Calculated properties

SrPtSbAs (space group Amm2, no. 38)
functional: PBEsol
remark: doubtful: the cell and its end members may not have kept one structure
energy relative to the composition-weighted average of SrPtAs2 and SrPtSb2 in their Cmcm forms: 21.05 meV/atom